Computed values

Compound & Symmetry & Functional & Refractive index anisotropy (Δn) & n & measured \\
\hline
Na$_{2}$O$_{4}$PRb & Pna2$_{1}$, no. 33 & r2SCAN, of the electrons alone, at long wavelengths & 0.011 & 1.536 & - \\
Lu$_{2}$O$_{3}$ (lutetium sesquioxide) & C2/m, no. 12 & PBE0, of the electrons alone, at long wavelengths & 0.087 & 1.909 & Lu2O3 (Ia-3): refractive index 1.91 (ceramic) \\
LiGaTi2O6 & C2/m & r2SCAN, of the electrons alone, at long wavelengths & 0.636 & 2.105 & - \\
Hf$_{3}$O$_{12}$Sc$_{4}$ & P-1, no. 2 & r2SCAN, of the electrons alone, at long wavelengths & 0.032 & 2.113 & - \\
ZnSiO$_{3}$ (zinc metasilicate) & P2$_{1}$, no. 4 & r2SCAN, of the electrons alone, at long wavelengths & 0.029 & 1.640 & ZnSiO3 (amorphous): refractive index 1.65 (at 589 nm) \\
Bi2RuTe4 & R-3m & r2SCAN, of the electrons alone, at long wavelengths & 2.170 & 6.008 & - \\
SrCN$_{2}$ (strontium carbodiimide) & C2/m, no. 12 & r2SCANh, of the electrons alone, at long wavelengths & 0.290 & 1.732 & - \\
Au$_{2}$HfMgS$_{4}$ & C2/c, no. 15 & HSEsol, of the electrons alone, at long wavelengths & 0.410 & 2.569 & - \\
NaO$_{6}$ScTi$_{2}$ & Pmc2$_{1}$, no. 26 & PBE0, of the electrons alone, at long wavelengths & 0.023 & 2.217 & - \\
Mg$_{3}$MoO$_{6}$ & R3, no. 146 & HSE06, of the electrons alone, at long wavelengths & 0.028 & 1.979 & - \\
stibioclaudetite (AsO$_{3}$Sb) & P2$_{1}$/c, no. 14 & r2SCAN, of the electrons alone, at long wavelengths & 0.134 & 2.054 & - \\
zircon-type hafnium(IV) silicate & - & r2SCAN, of the electrons alone, at long wavelengths & 0.052 & 1.925 & - \\